formula	case	method	remark	Hf 4f7/2 BE (vs. E_vac of the adsorbate-free surface, one-point calibration to experiment) [eV]
amorphous HfO2 with 6.7 F per nm²	surface Hf atom (bonded to 4 O and 2 F, and to F of the adsorbate; 3.3 Å below the adsorbate-free surface's top heavy atom) beside intact adsorbed MoF6, coverage 0.84 per nm²	HSE06 ΔSCF on r2SCAN+rVV10 geometries	its lab check passed, but had no case like this; one small patch, and a learned potential made the glass; the surface is metastable, as it has a lower form; its calibration, in a metal, may not carry over; a bond of the surface opens; less sure for a transition metal in a compound	22.74